DFT results

MgRuAs (P-62m, #189) by r2SCAN+SOC → volume 15.6 Å³ per atom